HISS gives interstitial O near the interface of Al2O3 on Ga-terminated GaAs(001) (0.5 Å into the GaAs from interface 2, the lower cation-terminated (001) face of GaAs against Al2O3, bonded to 1 As + 1 Ga at charge 0, bonded to 1 Al + 2 Ga at charge -2) (remark: one site in one model; its depth differs with its charge; the same calculation in HSE06 missed its lab check) a 0/-2 trap level above the GaAs valence band edge of 1.35 eV.
DFT-r2SCAN gives a pair made of interstitial Cu and substitutional La on the Hf site (Cuᵢ–La_Hf) in m-HfO₂ (in its lowest form at each charge) (remark: not checked against measurements) a defect relaxation volume in charge state +1 at EF = E_VBM of 21.0 Å^3 and a trace of the relaxation volume tensor for q = +1, EF at the CBM of 21.9 Å^3.
r2SCAN-D4//ωB97X-D3(BJ) predicts that the gas-phase dissociative electron attachment e⁻ + SbCl3(PMe3) → SbCl2(PMe3)⁻ + Cl (remark: not checked against measurements) has a 0 K thermochemical threshold energy of 1.44 eV.
BEEF-vdW on rev-vdW-DF2 geometries predicts that an ordered monolayer of the carboxylic acid C11H5F17O2 (R-COOH → RCOO* + ½ H2, R = 1H,1H,2H,2H-perfluorodecyl) on bare WC(0001), ending in W (remark: not checked against measurements; a small difference, which magnifies errors; at one density or more, a carboxylate has bent over, and binds through its carbon too) has an energy change per molecule added on taking the packing density from 2.28 to 2.73 per nm² (negative if energy is released) of -2.7 eV and an energy change per molecule added on taking the packing density from 2.73 to 3.42 per nm² (negative if energy is released) of -2.5 eV.
DFT-PBEsol gives Mo₂C (Pbcn) (ζ-Fe2N-type structure, axes a < c < b, in tension along [001], other stresses relaxed) a true tensile stress at 1% strain of 3.96 GPa, a true tensile stress at 2.5% strain of 9.57 GPa, a true tensile stress at 5% strain of 18.0 GPa, a true tensile stress at 7.5% strain of 25.1 GPa, a true tensile stress at 10% strain of 30.7 GPa and a true tensile stress at 12.5% strain of 34.7 GPa.
RPBE//rev-vdW-DF2 gives HCOOH* dissociation into HCO* and OH* on Pt(111) (remark: not checked against measurements) an energy of reaction with all species adsorbed separately of 0.81 eV.
HSE06 on r2SCAN geometries gives an O atom (bonded to 1 Ga and 3 Zn; 2.66 Å from the defect) at an O vacancy holding two H (charge 0; as two H on metals; the missing O was bonded to 1 Ga and 3 Zn; nearest metals Ga at 1.6 Å, Zn at 2.1 Å, Zn at 2.2 Å, Zn at 3.0 Å and Zn at 3.5 Å) in amorphous Ga-Zn oxide (Ga:Zn = 1:5) (remark: such values missed their lab check; a learned potential made the glass; includes a lasting rearrangement of the glass) an electric quadrupole coupling constant C_Q of the O-17 nucleus of -2.62 MHz.
LC-ωPBE-D3(BJ)/SMD//B3LYP-D4 predicts that the Ge–Ge bond-breaking reaction between water and Ge(GeH₃)₂(OH)-GeH₃ (a cluster representing germanium) under aqueous conditions with H₃PO₄ as the assisting species (3 further explicit waters, etchant at 1 mol/L, direct path with no adduct) (remark: this method missed its lab check; in ωB97M-V/SMD it lies below a neighboring minimum, so is no barrier from that side) has a G_rel of the 2nd TS (3 H transfers, T = 25 °C, zero at isolated reactants) of 147.8 kJ mol⁻¹.
DFT-HSE06 gives an N atom (bonded to 1 H at 1.04 Å, 1 N at 1.52 Å and 2 Si at 1.93 to 1.96 Å; 1.5 Å from the defect's centre; 2.2 Å into the amorphous Si3N4 from the interface at the Ga face (0001) of GaN) at an N dangling bond (backed by two Si and one Ga) (charge +1; 1.4 Å into the amorphous Si3N4 from the interface at the Ga face (0001) of GaN) in a stack of Si₃N₄/GaN (polar faces) (remark: one small model of the interface) a ground-state intrinsic atomic orbital charge q_IAO of N of -0.53 e.
PBEsol on rescaled r2SCAN geometries predicts that an unsupported 2.34-nm-thick nanosheet with (001) faces, made of TaAs (I4₁md) (16 atomic layers, unlike faces with the top one Ta-terminated) (remark: this method missed its lab check on elements' work functions; the relaxation wasn't fully converged) has a WF (avg. of top and bottom faces) of 4.64 eV.
r2SCAN+rVV10 gives a slab of Pca2_1 Hf₀.₅Zr₀.₅O₂(111) in contact on both sides with the (111) surface of short-circuited platinum electrodes (6 cation planes thick, ordered alloy, fcc Pt strained to fit the film, abrupt single-domain model, polarization counted from cubic fluorite, with 1 O added for each outermost cation at its top interface, polarized toward the top interface) (remark: not checked against measurements) a mean out-of-plane polar cation–anion displacement δz in the bulk crystal of 0.17 Å.
r2SCAN+rVV10 gives a C atom (in a molecule with no bond to the surface; bonded to 3 H and C) of intact adsorbed BuPO3H2 on hydroxylated α-Al₂O₃(0001) termination with 15.3 μ-OH/nm² (coverage 0.73 per nm²) a bond length d(C-H) of 1.09 Å, an internuclear distance of the carbon-carbon bond of 1.52 Å and a height h above the top non-H atom of the adsorbate-free slab of 7.2 Å.
DFT-HSE06 predicts that substitutional Ru on the Ti site (Ru_Ti) in rutile TiO₂ (net spin 2 μB at charge +2 and 3 μB at charge +1) (remark: depends on the cell's size; such values missed their lab check) has a photoluminescence linewidth at 0 K for recombination of a conduction-band electron with the defect in charge state +2 of 0.52 eV.
r2SCAN ΔSCF on HSE06 geometries predicts that an O atom (bonded to 4 La at 2.35 to 2.54 Å; 2.4 Å from the defect's centre; 3.1 Å into the amorphous La2O3 from the interface) at an O vacancy (charge +2; 3.5 Å into the amorphous La2O3 from the interface) in a stack of amorphous HfO₂ with an amorphous La₂O₃ overlayer (remark: atoms' shifts narrowly missed their lab check; one small model of the interface; includes a wider rearrangement of the stack) has a defect-induced shift in the O 1s binding energy of the same atom of 0.10 eV.
r2SCAN+rVV10 gives a single O adatom on bare CoSi2(111), ending in a Si-Co-Si trilayer (remark: this method missed its lab check on barriers) a hopping barrier along the easiest diffusion direction of 0.542 eV.
DFT-r2SCAN predicts that In₂O₃ (cubic, Ia-3) with a substitutional Lu content of 4.8×10²⁰/cm³ (1.56% of In lattice sites) (periodic array of neutral dopants, site beside 6 O, at the undoped r2SCAN lattice, site symmetry 2) (remark: not checked against measurements; another form is close in energy, and other methods may prefer it) has a mean NN distance dNN of Lu of 2.202 Å, a distance from Lu to its closest neighboring atom of 2.153 Å, a maximum nearest-neighbour distance of Lu of 2.254 Å, a Lu off-center displacement of 0.00 Å, a mean undoped-host bond length at the substitution site of 2.189 Å and a mean normal strain (εxx + εyy + εzz)/3 on freeing the cell of 0.022 %.
DFT-PBEsol predicts that rutile TiO₂ with 2 Ti replaced by Sc and 1 by W in a supercell of 16 formula units (lowest arrangement found, stress-free, space group Cm, the ideal rutile cell's axes a ≤ b) (remark: the same calculation in r2SCAN+rVV10 missed its lab check; the rutile cell can't hold a distortion that may lower it; functionals disagree on how polar it is; undoped rutile TiO2 comes out much too soft) has a frequency of the soft mode polarized along a of 42 1/cm, a polar soft-mode frequency ωSM along b of 42 1/cm, a frequency of the soft mode polarized along c of 97 1/cm, a soft-mode fraction of the ionic dielectric tensor component ε_ion,aa of 0.24, a ratio of the soft-mode dielectric strength to the ionic permittivity along b of 0.24 and a proportion of the ionic dielectric response along c arising from the soft phonon of 0.43.
DFT-HSE06 predicts that an O dangling bond (backed by one Si) with Cl in place of the O near the interface of SiO2 on Si0.75Ge0.25(110) strained to Si (5.8 Å into the amorphous SiO2 from interface 1) (remark: one site in one model) has a net spin moment of the cell at charge 0 of 0.00 μ_B, a closest-neighbor bond length of the Cl atom, to Si, charge state 0 of 2.029 Å and an intrinsic atomic orbital (IAO) partial charge of Cl in charge state 0 of -0.29 e.
rev-vdW-DF2 gives the reaction HCOOH* → HCO* + OH* on Mo(321) precovered with 6.3 Br per nm² (1.11 nm² cell) (remark: not checked against measurements) an energy of reaction with all species adsorbed separately of -1.57 eV.
TASK gives near-interfacial V_O in an amorphous HfO₂/Al₂O₃ bilayer, both layers amorphous (0.9 Å into the amorphous Al2O3 from interface 1) (remark: one site in one model; a metastable level in HSE06; the same calculation in HSE06 missed its lab check) a +1/0 CTL referenced to the VBM of amorphous HfO₂ of 2.98 eV.
r2SCAN+rVV10 predicts that the band of the symmetric B-Cl stretch of Cl bonded to B (mixed with the Si-B stretch of B bonded to two Cl and Si; motion of the slab's own bonds; the lower in wavenumber of 2 such; one mode per cell) at the reacting site after the step Si-H* + BCl3 → Si-BCl2* + HCl on Si(100)-(2×1), with one H on each dimer atom (1.2 nm² cell) (remark: the product may have lower forms; less sure, as it couples to atoms that were held) has an assigned motion's contribution to the vibrational band of 46 %.
ωB97M-V/C-PCM//B3LYP-D4 gives the aqueous cleavage of the Ge-O bond of GeF3-OSiH3 (a cluster model of SiGe's oxide) by HF with H3O⁺ (3 further explicit waters, etchant at 1 mol/L, its parts already together, associative path) (remark: this method missed its lab check; the vibrations don't confirm a saddle) an overall free-energy barrier ΔG‡ (25 °C, largest climb from the reactants or any earlier minimum) of 44.4 kJ mol⁻¹ and a common logarithm of the transition-state theory (TST) rate per bond per second with 1 molar pre-associated etchant at 25 °C of 5.0.
DFT-r2SCAN predicts that InGaZnO₄ (R3m) containing 1.4×10²¹ cm⁻³ of La_In defects (11.1% of In sites) (crystal with Ga and Zn in separate layers, periodic array of neutral dopants, at the undoped r2SCAN lattice, no spin-orbit coupling) (remark: not checked against measurements) has a number of itinerant carriers in the host bands per dopant of 0.00.
harmonic transition-state theory on r2SCAN+rVV10//rev-vdW-DF2 predicts that the reaction Si2H6* → 2 SiH3* on Co/Si-terminated CoSi(100) precovered with 3.4 CH2CHCH2 per nm² (1.17 nm² cell) (remark: the same calculation in rev-vdW-DF2 missed its lab check on clean surfaces' barriers; the layer rearranges into a higher form than its reference, and a lower one may exist; an adsorbed state may be short-lived; it may split as it lands; only an estimate, as no saddle converged; the slab's lower magnetic state isn't used) has a log10(kf/s⁻¹) at 200 °C of 2.0, a log10(kf/s⁻¹) at 300 °C of 3.8 and a log10(kf/s⁻¹) at 400 °C of 5.2.
rev-vdW-DF2 predicts that an ordered monolayer of the amine C10H6F17N (R-NH2 → RNH2*, R = 1H,1H,2H,2H-perfluorodecyl) on bare NiAl(110) surface (2.47 molecules per nm², 2 per cell) (remark: this kind of calculation missed its lab check) has a height of the monolayer's topmost atom above that of the uncoated surface, excluding hydrogen atoms of 11.2 Å.
LC-ωPBE-D3(BJ)/SMD//B3LYP-D4 predicts that the Cd-Se bond-breaking step in wet etching of CdSe (modeled by the Cd(OH)(H₂O)₂-SeH cluster) by liquid water (3 further explicit waters, in pure water, hydrolysis) (remark: this method missed its lab check; the change with temperature is unreliable; the metal has fewer neighbors than in many solids, so may react far more easily than its film; the metal may hold too few waters; ωB97M-V's barriers on metals are below measured ones) has a log10 of the pseudo-first-order Eyring rate constant per bond in s⁻¹ at 80 °C in pure water of 3.6 and a log10 of the pseudo-first-order Eyring rate constant per bond in s⁻¹ at 160 °C in pure water of 3.6.
RPBE//rev-vdW-DF2 gives NH₂(ads) on CH₂CHCH₂-precovered Ir(211) with a CH₂CHCH₂ areal density of 1.8 × 10^14 cm⁻² (1.09 nm² cell) (remark: the same calculation in rev-vdW-DF2 missed its lab check on clean surfaces) a formation energy w.r.t. NH₃(g) + H₂(g) of -0.60 eV and a change in adsorbate binding energy from the clean surface (positive = weakened, negative = strengthened) of 0.23 eV.
HISS + transition-state theory with r2SCAN prefactors gives hydrogen interstitial (H_i) in amorphous Sn-Zn oxide with Sn:Zn = 1:1 (155-atom sample no. 3) (remark: a learned potential made the glass; the activation energy is too high, to judge by measurements on In-Ga-Zn oxides) a log10 D (cm²/s) at 100 °C, q = +1 of -17.1, a log10 D (cm²/s) at 200 °C, q = +1 of -13.7, a log10 D (cm²/s) at 300 °C, q = +1 of -11.6 and a log10 D (cm²/s) at 400 °C, q = +1 of -10.2.
LAK on r2SCAN geometries gives a Ga atom (bonded to 4 O at 1.80 to 1.85 Å) in amorphous oxide of In and Ga in the atomic ratio 1:5 (defect-free, quenched sample 4) (remark: such values missed their lab check; a learned potential made the glass) a C_Q(⁷¹Ga) of 5.2 MHz.
HISS + one-dimensional multiphonon theory with HSE06 coupling predicts that a pair made of interstitial H and substitutional Ge on the Si site (Hᵢ–Ge_Si) in 4H-SiC (on the quasi-cubic site of Si, net spin 0 μB at charge +1 and 1 μB at charge 0, in a metastable form at charge +1) (remark: one charge is never the lowest (negative U); one vibration describes it poorly; from an extrapolated curve; other routes probably dominate; such values missed their lab check badly, and real capture can be far faster) has an electron capture cross section by direct multiphonon emission at room temperature for the defect in charge state +1 of 3.1e-16 cm².
RPBE//rev-vdW-DF2 predicts that the reaction H2* + Cl* → HCl* + H* on Si-terminated tetragonal WSi2(112) precovered with 8.0 Cl per nm² (1.24 nm² cell) (remark: the surface itself rearranges; the layer rearranges into a lower form than its reference; the layer has a lower arrangement that the search missed; the barrier may be too high, as the path starts above the reactants' lowest state; may include a further rebuilding of the surface; DFT didn't follow the whole path) has a barrier height from the separately adsorbed reactants of 1.78 eV.
DFT-r2SCAN predicts that substitutional K on the Ni site (K_Ni) in NiSi₂ (Fm3̄m) (rich limits set by the pure elements or spontaneous vacancies, ignoring other compounds) (remark: not checked against measurements) has a dissolution energy of K from bulk K (Ni-rich) of 8.18 eV and a dissolution energy of K from bulk K (Si-rich) of 7.85 eV.